First-principles data

With RPBE + transition-state theory with r2SCAN vibrations, we obtain for the Ru vacancy at the Al-terminated RuAl(100) surface (CsCl structure) (ideal cut, lowest-energy termination) (remark: the same calculation in r2SCAN missed its lab check on pure metals' adatoms; uses lower magnetic states in which it wasn't relaxed) a log10 of the defect's own diffusion coefficient in cm²/s at 300 °C of -22.3, a log10 of the surface mass-transport diffusivity δD in cm³/s at 100 °C (stoichiometric crystal) of -58.1, a log10 of the surface mass-transport diffusivity δD in cm³/s at 300 °C (stoichiometric crystal) of -40.7 and a log10 of the surface mass-transport diffusivity δD in cm³/s at 400 °C (stoichiometric crystal) of -35.8.

Calculations on the surface reaction cyclo[CCHCHCHCH](a) → CHCHCHCCH(a) on the Ru(10$\bar{1}$1) facet with harmonic transition-state theory on r2SCAN+rVV10//rev-vdW-DF2 (remark: the same calculation in rev-vdW-DF2 missed its lab check on barriers) yield a log10 of the forward rate constant in s⁻¹ (200 °C) of 8.2, a log10 of the forward rate constant in s⁻¹ (300 °C) of 9.1, a log10 of the forward rate constant in s⁻¹ (400 °C) of 9.7 and a log10 of the backward rate constant in s⁻¹ (300 °C) of 3.6.

Calculations on the O⁻ + TeO(OH)$_2$⁺ ion-pair channel of gas-phase TeO$_2$(OH)$_2$ under electron impact with CCSD(T)//ωB97X-D3(BJ) (remark: not checked against measurements) yield a thermochemical threshold energy at 0 K of 11.02 eV.

Calculations on a freestanding 0.42-nm-thick (100)-oriented thin film of cobalt monoaluminide (CoAl) [Pm$\bar{3}$m] (3 atomic layers, both faces Al-terminated) with GGA-PBEsol (remark: not checked against measurements) yield an excess energy over the bulk crystal (0 K, surplus atoms referred to Al metal) of 0.474 eV/atom and an excess energy per nominal surface area (0 K, surplus atoms referred to Al metal) of 1.43 J/m².

With PBEsol on HSE06 geometries, we obtain for a complex of substitutional B and substitutional Au in diamond cubic elemental silicon (charge 0, spin 1, about C1 symmetry, nucleus: Si with 3 Si at 2.34 to 2.38 Å and 1 Au at 2.48 Å, 4.06 Å from the atom with the most spin) (remark: the ground state is unsure) a net spin on the atom (in its Voronoi cell) of 0.163 electrons.

With r2SCAN+rVV10, we obtain for wurtzite AlN with a Sc cation site fraction of 41.7% and every dopant column along c fully occupied (stress-free, Al28Sc20N48 cell) a volume per cation site of 23.51 Å³, a c/a ratio of 1.499 and a mean internal parameter u of 0.4025.

Calculations on a Ga atom (neighbours O at 1.90, 1.91, 1.91 and 2.01 Å; H at 1.73 Å; nearest metal Zn at 3.05 Å; 1.73 Å from the defect) at an O vacancy holding one H (charge +1; as H on metal; the missing O was bonded to 3 In and 1 Ga; nearest metals Ga at 1.9 Å, In at 2.2 Å, In at 2.4 Å, In at 2.6 Å and Ga at 3.6 Å) in InGaZnO$_4$ with an amorphous structure with LAK on r2SCAN geometries (remark: such values missed their lab check; a learned potential made the glass) yield a quadrupole coupling C_Q of ⁷¹Ga of 19.9 MHz and a field-gradient asymmetry η of 0.20.

With scalar-relativistic CCSD(T), we obtain for an isolated neutral Pd–Lu atom pair (lowest electronic state found, relative to the separate atoms) (remark: not checked against measurements) an interaction energy (0.45 Å apart) of 5140.4 eV, an interaction energy (0.9 Å apart) of 366.3 eV, an interaction energy (1 Å apart) of 218.8 eV, an interaction energy (1.1 Å apart) of 133.1 eV, an interaction energy (1.2 Å apart) of 81.65 eV and an interaction energy (1.3 Å apart) of 49.93 eV.

With optB88-vdW//rev-vdW-DF2, we obtain for B-covered Co(0001) surface (atomic B adlayer) (0.85 nm² cell) (remark: not checked against measurements; the surface itself rearranges; lies above a mixture of thinner and denser layers in rev-vdW-DF2) a mean formation energy per adsorbate (16.5 per nm², against BH3(g) and H2(g)) of -0.95 eV and a mean formation energy per adsorbate (18.8 per nm², against BH3(g) and H2(g)) of -0.95 eV.

With ωB97M-V//ωB97X-D3(BJ), we obtain for gaseous ReO2Br (name: bromodioxorhenium) a Re 5d share of the orbital emptied by vertical ionization of 66 %, a Re 6s share of the orbital emptied by vertical ionization of 24 %, a O 2p share of the orbital emptied by vertical ionization of 9 % and a root-mean-square radius of the orbital emptied by vertical ionization of 1.3 Å.

Calculations on the reaction Si(CH3)3(OC(CF3)(CHC(CF3)(O)))* → hfac* + Si(CH3)3* on Cu(111) (hfac: hexafluoroacetylacetonate) with harmonic transition-state theory on optB88-vdW//rev-vdW-DF2 (remark: the same calculation in rev-vdW-DF2 missed its lab check on barriers) yield a log10 of the forward rate constant in s⁻¹ (200 °C) of -2.4, a log10 of the forward rate constant in s⁻¹ (300 °C) of 0.3, a log10 of the forward rate constant in s⁻¹ (400 °C) of 2.2, a log10 of the backward rate constant in s⁻¹ (300 °C, per site at unit coverages) of 3.3 and a log10 of the reaction probability per collision from the gas (300 °C) of -10.6.

With r²SCAN, we obtain for an H atom (neighbours Zn at 1.75 Å (which has 3 O), In at 1.96 Å (3 O); nearest O at 2.61 and 2.67 Å) at an O vacancy holding one H (charge 0; as H on metal; the missing O was bonded to 2 In and 1 Zn; nearest metals In at 1.8 Å, Zn at 2.0 Å, In at 2.2 Å, In at 3.5 Å and Ga at 3.5 Å) in a-In–Ga–Zn–O with cation ratio In:Ga:Zn = 4:2:3 (remark: a learned potential made the glass; it may ionize in a larger cell; this form is never the stable one in HSE06) a net s spin on the atom (in its PAW sphere) of 0.097 electrons.

Calculations on dissociative electron attachment to gas-phase InBr$_2$I yielding InBr$_2$⁻ + I with ωB97M-V//ωB97X-D3(BJ) (remark: not checked against measurements) yield a thermochemical threshold energy at 0 K of -0.78 eV.

Calculations on the reaction Mo((CH3)3CN)2Cl2* → Mo((CH3)3CN)Cl2* + (CH3)3CN* on Mo(110) with r2SCAN+rVV10//rev-vdW-DF2 (remark: the same calculation in rev-vdW-DF2 missed its lab check; the barrier may be far too high, as the path may not begin at the reactant's lowest pose; it probably has a faster way to split; further bonds break past the saddle) yield an activation barrier from the adsorbed reactant of 0.47 eV and an energy of the transition state relative to the gas-phase reactant of -5.66 eV.

Calculations on a Si dangling bond (backed by three O) with added H near the interface of SiO2 on Si(110) (4.3 Å into the amorphous SiO2 from interface 2) with HISS (remark: one site in one model; a lower structure may be missing; the same calculation in HSE06 missed its lab check) yield a binding energy (positive if bound) relative to a free H atom (charge 0 before and after) of 4.32 eV, a binding energy (positive if bound) relative to a free H atom (Fermi level at the VBM of Si) of 3.24 eV, a binding energy (positive if bound) relative to a free H atom (Fermi level at mid-gap of Si) of 3.94 eV and a binding energy (positive if bound) relative to a free H atom (Fermi level at the CBM of Si) of 4.32 eV.

With CCSD(T)//ωB97X-D3(BJ), we obtain for gaseous CHF2Cl (name: chlorodifluoromethane) a vertical ionization energy of 12.58 eV and an adiabatic ionization energy of 11.95 eV.

With HSE06 ΔSCF on r2SCAN+rVV10 geometries, we obtain for an F atom (bonded to B; one of 3 alike) of intact adsorbed BF3 on (101)-oriented α-cristobalite SiO$_2$ with surface concentrations of 2.4 × 10¹⁴ OSi(CH3)3/cm² and 2.4 × 10¹⁴ OH/cm² (coverage 0.61 per nm²) (remark: not checked against measurements; one of several forms of this termination) a core-level F 1s binding-energy shift (relative to F bonded to B in gaseous BF3) of -3.26 eV.

With HSE, we obtain for Te migration by the vacancy mechanism in 4H-SiC [P63mc] (path: the lowest for long-range travel within one plane, on Si's site, paired with a vacancy of Si, charge +1) (remark: not checked against measurements) a migration barrier of 6.24 eV.

With r2SCAN+rVV10, we obtain for a free-standing (100) film of 6 cation layers cut from antipolar orthorhombic (Pbca) ZrO2 (indexed on a 10.1 × 5.3 × 5.1 Å cell, with 1 × (O added as a peroxide) on each face per 27 Å² cell) (remark: not checked against measurements) a mean bond length in cation layer 1 (counted from the surface, mean of both faces) of 2.133 Å, a mean bond length in cation layer 2 (counted from the surface, mean of both faces) of 2.126 Å and a mean bond length in cation layer 3 (counted from the surface, mean of both faces) of 2.150 Å.

Calculations on the gas-phase dissociative electron attachment e⁻ + PH(iPr) → PH⁻ + iPr with B2GP-PLYP-D3(BJ)//ωB97X-D3(BJ) (remark: not checked against measurements) yield a thermochemical threshold energy at 0 K of 1.70 eV.

Calculations on C substituting for Al in wurtzite aluminium nitride [P6$_3$mc] (charge -1, C relaxed off the site, no free-carrier scattering, 1e20 defects/cm³, averaged over directions) with PBEsol (partly with r2SCAN force constants) + T-matrix and Boltzmann transport (remark: the same calculation in r2SCAN missed its lab check on dopants that give free carriers; the defect's scattering is probably a little low) yield a lattice thermal conductivity at 200 K of 253 W/(m K), a lattice thermal conductivity at 400 K of 122 W/(m K) and a lattice thermal conductivity at 600 K of 84.2 W/(m K).

Calculations on the etch step *ReO2 + *O → ReO3(g) (the Re is an adatom, and takes O from the terrace) on Re(0001) with 8.6×10¹⁴ O/cm² on its terrace (1.05 nm² cell) with r2SCAN+rVV10 (remark: not checked against measurements) yield a reaction energy (to the adsorbed products, before desorption) of 0.85 eV and a reaction energy (to the adsorbed product in its lowest form found) of 0.76 eV.

Calculations on monolayer H-WSTe (Te-W-S from bottom to top) on monolayer WSe$_2$ with AbA CaC stacking (sites lettered from the bottom, anions in capitals, strained to a common lattice) with optB86b-vdW (remark: not checked against measurements; sensitive to the choice of valence shells) yield an energy relative to AbA BcB stacking of -7.71 meV per unit cell and an interlayer spacing between the facing atomic planes of 3.367 Å.

Calculations on a single N_Ir defect on a site 0.7 Å under the stepped (211) surface of Ir (N relaxes off the site) with rev-vdW-DF2 (remark: this method missed its lab check on pure metals; metastable, as the impurity lies over 1 eV lower away from the site) yield a substitution energy (N taken from gaseous NH3 minus 3/2 H2, Ir returned to solid Ir) of 2.50 eV and a segregation energy (from the like site 4.6 Å deep, negative if this site is favored) of -2.02 eV.

With r2SCAN+rVV10, we obtain for a vertical heterostructure of one SnS$_2$ monolayer on one polar α-In$_2$Se$_3$-type Ga$_2$S$_3$ monolayer (1×1 on 1×1 cells, the polar layer strained to fit, the polar layer's dipole towards SnS2, which lies on its fourfold side) (remark: not checked against measurements) a valence band offset (SnS2's edge minus the polar layer's) of -1.358 eV, a valence band edge of SnS2 relative to the vacuum below the polar layer of -8.619 eV, a conduction band offset (SnS2's edge minus the polar layer's) of -1.622 eV and a conduction band edge of SnS2 relative to the vacuum below the polar layer of -6.648 eV.

With scalar-relativistic r2SCAN, we obtain for an isolated neutral Al–Mo atom pair (lowest electronic state found, classical scattering by the repulsive part of the potential, by centre-of-mass energy) (remark: not checked against measurements) a momentum-transfer cross section (at 100 eV) of 3.74 Å², a momentum-transfer cross section (at 300 eV) of 2.19 Å², a momentum-transfer cross section (at 1000 eV) of 1.05 Å² and a momentum-transfer cross section (at 3000 eV) of 0.501 Å².

Calculations on the reaction N-H* + WF6 → N-WF5* + HF at a full inhibitor layer of acetylacetone (enol) (bound by Hacac + NH2* → C5H7O2* + NH3; 3.4 per nm²), less one molecule per cell, on amorphous Si3N4 with 4.3 NH2 and 4.3 NH per nm² (1.16 nm² cell) with HSE06-D3(BJ)//r2SCAN+rVV10 (remark: not checked against measurements; its edge-sharing tetrahedra may be unusually reactive; one patch of a glass that a learned potential made; the slab has a lower form) yield a reaction energy (from the separated reactants to the adsorbed products) of 0.97 eV and a reaction energy (from the separated reactants to the separated products) of 1.14 eV.

Calculations on the reaction Si-O + HF → Si-F + H-O of one molecule with one Si-O bond in B- and P-doped silica glass with B:P:Si = 3:2:14 (simulated as Si$_{28}$B$_6$P$_4$O$_{75}$) (at one 1.61 Å bond picked as typical, with the attacked Si bonded to 4 O, and the leaving O to 2 Si at an angle of 137° to the bond, at the transition state) with r2SCAN+rVV10 (remark: the glass is a bond-switching model; the highest of 2 saddles) yield a distance from the attacked Si to the leaving O of 2.00 Å, a distance from the attacked Si to the molecule's F of 1.66 Å, a distance from the molecule's F to the transferred H of 2.01 Å and a distance from the leaving O to the transferred H of 0.97 Å.

Calculations on a Zn atom (bonded to 4 O at 1.90 to 1.98 Å) in a-In–Ga–Zn–O with cation ratio In:Ga:Zn = 1:3:2 (defect-free, quenched sample 1) with LAK on r2SCAN geometries (remark: such values missed their lab check; a learned potential made the glass) yield a quadrupole coupling C_Q of ⁶⁷Zn of -15.7 MHz.

With r2SCAN ΔSCF on r2SCAN+rVV10 geometries, we obtain for a surface O atom (bonded to 3 Al, and to Ta of the adsorbate; level with the adsorbate-free surface's top heavy atom; one of 3 alike) beside intact adsorbed TaCl5 on bare α-Al2O3(0001) (coverage 0.73 per nm²) (remark: its lab check passed, but had no case like this) a core-level O 1s binding energy (from the vacuum level of the adsorbate-free surface, calibrated to one measured line) of 536.35 eV, a core-level O 1s binding-energy shift (relative to the substrate's own line) of 1.01 eV, an initial-state part of the O 1s shift (relative to the substrate's own line) of 1.30 eV and a final-state (screening) part of the O 1s shift (relative to the substrate's own line) of -0.29 eV.

Calculations on the reaction Ni(py)* + 2 Cl* → NiCl2(py)(g) (py = pyridine) at the added Ni atom (originally bonded to 4 Cl) on NiCl$_2$(10$\bar{1}$4) slab with one more NiCl$_2$ unit (1.44 nm² cell) with ωB97M-V//r2SCAN+rVV10 (remark: not checked against measurements) yield a desorption energy of the etch product of 2.11 eV.

With r²SCAN, we obtain for H interstitial near the amorphous Al$_2$O$_3$/amorphous SiO$_2$ interface (2.1 Å into the amorphous Al2O3 from interface 1, bonded to 1 O at charge +1, bonded to 2 Al at charge -1, Fermi level at the VBM of amorphous Al2O3, against H2 molecules) (remark: one site in one model; its depth differs with its charge; not checked against measurements) a formation energy (charge +1) of -1.43 eV and a formation energy (charge -1) of 3.60 eV.